Simulation summary

La₃Au₂Sn₄ (#12)
functional: hybrid DFT (HSE06)
formation energy: -0.9 eV per atom